Computed values

4H-SiC(000$\bar{1}$) with one H on each top C atom, etch step (*Si)3CH + Br(g) → (*Si)3C• + HBr(g) (Br• taking H), cell area 0.98 nm²
functional: RPBE//r2SCAN+rVV10
remark: r2SCAN+rVV10 missed its lab check on barriers; no saddle was found; on the hexagonally stacked one of this polytype's two terraces; semilocal DFT tends to lower or remove radicals' barriers; the gas has taken charge in one state, which semilocal DFT tends to put too low
activation barrier (from the adsorbed state): 1.14 eV

the reaction MoOCl3* → MoOCl2* + Cl* on Mo(110) precovered with 10.7 Si per nm², 1.12 nm² cell
functional: harmonic transition-state theory on rev-vdW-DF2
remark: this method missed its lab check on clean surfaces' barriers; may be too fast, as any rise to the separated fragments isn't counted
log10 of the reaction probability per collision from the gas (300 °C): 0.0

α-cristobalite SiO$_2$(101) surface with 4.9 single silanol groups per nm², band of the bend of OH bonded to Mg and Si (mixed with the Si-O stretch of OH bonded to Mg and Si; the lower in wavenumber of 2 such; one mode per cell) at the reacting site after the step Mg-O-H* + HfCl4 → Mg-O-HfCl3* + HCl (earlier: MgCp2 binds at O-H and loses Cp as CpH, then H2O replaces the grafted group's Cp with OH, releasing CpH), simulation cell of 1.6 nm²
functional: r2SCAN+rVV10
remark: not checked against measurements; the product may have lower forms
infrared intensity (per cell, field normal to the surface): 11 km/mol

non-crystalline In-Ga oxide of metal composition In:Ga = 1:2, O atom (neighbours Ga at 1.80 Å (which has 4 O), Ga at 1.83 Å (4 O), In at 2.22 Å (4 O); 3.0 Å from the defect) at an O vacancy (charge 0; the missing O was bonded to 1 In and 3 Ga; nearest metals In at 1.8 Å, Ga at 1.9 Å, Ga at 2.3 Å, Ga at 2.3 Å and Ga at 3.2 Å)
functional: r2SCAN with half a core hole
remark: such values missed their lab check; a learned potential made the glass
shift of the onset of the O K-edge absorption (relative to the same atom without the defect): -0.66 eV
shift of the centroid of the O K-edge absorption (relative to the same atom without the defect): 0.13 eV

P substituting for Si at the Σ9 (221)[1-10] symmetric tilt grain boundary in fluorite CoSi2, 2.36 solute atoms per nm²
functional: r2SCAN + Landauer transport
remark: this method missed its lab check on pure metals' clean boundaries; may not be converged
specific resistance added to the clean boundary's: -0.11 fΩ m²
specific resistance: 1.87 fΩ m²
mean electron reflection probability: 60.3 %
Landauer conductance per area: 0.3223 ×10¹⁵ S/m²

wurtzite AlN (P63mc), Mg on Al's site next to Y on Al's site, in its lowest form at each charge
functional: hybrid DFT (HSE06)
remark: not checked against measurements
lowest principal value of the elastic dipole (positive if it expands the crystal) (charge +1, Fermi level at the valence band top): 20.2 eV
middle principal value of the elastic dipole (positive if it expands the crystal) (charge +1, Fermi level at the valence band top): 22.0 eV
highest principal value of the elastic dipole (positive if it expands the crystal) (charge +1, Fermi level at the valence band top): 24.5 eV

Co(tmeda) adsorbed on Al/Co-terminated CoAl(110) precovered with 5.5 AlCl per nm², 0.91 nm² cell, tmeda: tetramethylethylenediamine
functional: optB88-vdW//rev-vdW-DF2
remark: the same calculation in rev-vdW-DF2 missed its lab check on clean surfaces; an adsorbed state may be short-lived
formation energy (against Co(s), CH4(g), NH3(g) and H2(g)): 4.83 eV

CH$_3$OH* → CH$_2$OH* + H* step on the (0001) facet of Ru precovered with 2.9 TMM per nm², 1.02 nm² cell, tmm: trimethylenemethane
functional: optB88-vdW//rev-vdW-DF2
remark: the same calculation in rev-vdW-DF2 missed its lab check on clean surfaces' barriers; it binds differently on the clean surface
energy of the transition state less that on the clean surface, both relative to the gas: 0.66 eV

clean Cu(111) surface, In atom (bonded to 3 Cl, and to 3 Cu of the surface) of intact adsorbed InCl3, areal coverage of 1.14 per square nanometer
functional: PBEsol ΔSCF on r2SCAN+rVV10 geometries
remark: its lab check passed, but had no case like this; its calibration, in a metal, may not carry over; at best metastable, as a reacted form is lower
core-level In 3d5/2 binding energy (from the Fermi level, calibrated to one measured line): 444.22 eV

reaction ZrCpCl3* + Al* → ZrCpCl2* + AlCl* on Al-terminated D023-ZrAl3(110)
functional: rev-vdW-DF2
Zr-Cl distance in the transition state (breaking bond): 3.39 Å
Cl-Al distance in the transition state (forming bond): 2.74 Å
magnitude of the transition state's imaginary frequency (rigid slab): 91 cm-1
net Bader charge on the adsorbate in the transition state: -0.98 e
zero-point correction to the forward barrier: -0.02 eV

freestanding Hf$_{0.5}$Zr$_{0.5}$O$_2$ membrane with (210) faces and 8 cation layers, derived from the antipolar orthorhombic Pbca polymorph, hkl relative to a 10.0 Å × 5.2 Å × 5.1 Å cell, alternating Hf and Zr cation planes, each surface covered with 3 H$_2$O per 73 Å² cell
functional: PBEsol on r2SCAN+rVV10 geometries
remark: not checked against measurements; sensitive to the arrangement of H
magnitude of the difference between its faces' vacuum levels: 0.07 eV

gas-phase dissociative electron attachment e⁻ + BMe2(dmp) → BMe(dmp) + CH3⁻, dmp: 3-dimethylaminopropyl
functional: B2GP-PLYP-D3(BJ)//ωB97X-D3(BJ)
remark: not checked against measurements
thermochemical threshold energy at 0 K: 4.01 eV

gaseous PtCl2(tmeda), name: dichloro(tetramethylethylenediamine)platinum
functional: binary-encounter-Bethe (BEB) theory on G0W0 levels//ωB97X-D3(BJ)
remark: not checked against measurements
total electron-impact ionization cross section at 50 eV: 36.8 Å²
total electron-impact ionization cross section at 70 eV: 38.4 Å²
total electron-impact ionization cross section at 100 eV: 37.0 Å²
total electron-impact ionization cross section at 200 eV: 29.1 Å²
total electron-impact ionization cross section at 500 eV: 17.0 Å²
total electron-impact ionization cross section at 1000 eV: 10.2 Å²

bare GaN(10-10), C atom (in C8H13Pt; bonded to 3 C, and to N of the surface) of reacted Pt(MeCp)Me3 (split into C8H13Pt (on Ga and N) and CH3 (on Ga)), coverage 1.01 per nm²
functional: r2SCAN ΔSCF on r2SCAN+rVV10 geometries
remark: not checked against measurements; other products may be lower
core-level C 1s binding-energy shift (relative to C bonded to 3 C and Pt in gaseous Pt(MeCp)Me3): 1.06 eV
initial-state part of the C 1s shift (relative to C bonded to 3 C and Pt in gaseous Pt(MeCp)Me3): 2.12 eV
final-state (screening) part of the C 1s shift (relative to C bonded to 3 C and Pt in gaseous Pt(MeCp)Me3): -1.06 eV

chlorinated monoclinic HfO$_2$($\bar{1}$11) with 2.3 terminal Cl per nm² and 6.9 bridging Cl per nm², one impact of a neutral 15 eV Ar atom, impact along the surface normal, aimed at 0.1 Å from the centre of the broadest gap between the top-lying atoms, b = 0.14 Å relative to O 0.6 Å below the top and b = 1.89 Å relative to Hf 0.1 Å below the top, slab at 0 K, depths from the host's highest atom, sign negative above it
functional: r2SCAN molecular dynamics
remark: the total energy wasn't well conserved; one trajectory, not a mean
kinetic energy of the slab (at 1.3 fs): 0.00 eV
kinetic energy of the slab (at 8.9 fs): 0.00 eV
kinetic energy of the slab (at 16.6 fs): 0.00 eV
kinetic energy of the slab (at 24.3 fs): 0.05 eV
kinetic energy of the slab (at 32.3 fs): 0.38 eV
kinetic energy of the slab (at 43.1 fs): 1.68 eV

hydroxylated m-ZrO$_2$($\bar{1}$11) at a bridging OH coverage of 4.5 nm⁻², C atom (bonded to H and 2 C; one of 5 alike) of intact adsorbed benzaldehyde, areal coverage of 0.75 per square nanometer
functional: PBEsol ΔSCF on r2SCAN+rVV10 geometries
remark: not checked against measurements; a bond of the surface opens
core-level C 1s binding-energy shift (relative to C bonded to H and 2 C in gaseous benzaldehyde, a mean over 5 such atoms): -1.26 eV

non-crystalline In-Ga oxide of metal composition In:Ga = 1:5, Ga atom (bonded to 4 O at 1.82 to 1.87 Å) (the lower in coupling of 2 such), quenched, defect-free, sample ID 3
functional: DFT (r2SCAN)
remark: such values missed their lab check; a learned potential made the glass; the sign means little, as η is near 1
quadrupole coupling C_Q of ⁷¹Ga: -15.4 MHz
field-gradient asymmetry η: 0.97

interstitial H in amorphous Sn-Zn oxide (Sn:Zn = 1:2), mean over samples
functional: HISS + transition-state theory with r2SCAN prefactors
remark: a learned potential made the glass; the activation energy is too high, to judge by measurements on In-Ga-Zn oxides
activation energy of the defect's diffusivity (charge +1, 100 to 400 °C): 1.26 eV

alpha-Al2O3 (R-3c), C on Al's site next to La on Al's site, charge +1
functional: DFT (r2SCAN)
Bader charge of O (one atom 4.2 Å from the defect's centre): -1.67 e
Bader charge of Al (one atom 4.3 Å from the defect's centre): 2.50 e
Bader charge of Al (one atom 4.4 Å from the defect's centre): 2.51 e

non-crystalline In$_2$O$_3$, In atom (bonded to 6 O at 2.06 to 2.51 Å), quenched, defect-free, sample ID 6
functional: HSE06 on r2SCAN geometries
remark: such values missed their lab check, which had only other elements; a learned potential made the glass; the sign means little, as η is near 1
quadrupole coupling C_Q of ¹¹⁵In: -249 MHz

CTi (Fm$\bar{3}$m), yttrium diffusing by the vacancy mechanism, substituting for Ti, as a complex with a vacant Ti site
functional: DFT (r2SCAN)
remark: this method missed its lab check; an upper bound; a lower path may be missing
activation energy of diffusion at a fixed vacancy concentration: 4.43 eV

ZrO$_2$/SiO$_2$ bilayer on (001) silicon, O atom (bonded to 2 Si at 1.64 to 1.67 Å with an angle of 141°; 3.4 Å from the defect's centre; 1.0 Å into the amorphous SiO2 from the Si/SiO2 interface at the channel's upper face) at a Si dangling bond (backed by three Si) (charge 0; spin moment 1 μB; 0.6 Å into the Si from the Si/SiO2 interface at the channel's upper face) in a stack
functional: r2SCAN ΔSCF on HSE06 geometries
remark: atoms' shifts narrowly missed their lab check; one small model of the interface; the mean of any spin-split line
core-level O 1s binding-energy shift (relative to the mean line inside the amorphous SiO2 on the channel's upper face without the defect): -0.67 eV

non-crystalline Ga-Zn oxide of metal composition Ga:Zn = 1:2, O atom (bonded to 1 Ga and 2 Zn; 3.58 Å from the defect) at an O vacancy (charge 0; the missing O was bonded to 4 Zn; nearest metals Zn at 1.5 Å, Zn at 1.6 Å, Zn at 1.9 Å, Zn at 2.2 Å and Zn at 3.1 Å)
functional: DFT (r2SCAN)
remark: such values missed their lab check; a learned potential made the glass
quadrupole coupling C_Q of ¹⁷O: 5.07 MHz
field-gradient asymmetry η: 0.29

non-crystalline Ga-Zn oxide of metal composition Ga:Zn = 1:1, O atom (bonded to 2 Ga and 2 Zn; 3.72 Å from the defect) at interstitial H (charge +1; as a hydroxyl; nearest metals Ga at 2.4 Å, Zn at 2.4 Å, Ga at 3.0 Å, Zn at 3.1 Å and Zn at 3.5 Å)
functional: DFT (r2SCAN)
remark: not checked against measurements; a learned potential made the glass; without the cell's charged background, about 0.2 eV higher per unit of positive charge; with the core hole its sign may differ
initial-state O 1s binding-energy shift (relative to its element's mean in the defect-free film): 0.60 eV
initial-state O 1s binding-energy shift (relative to the same atom without the defect): -0.03 eV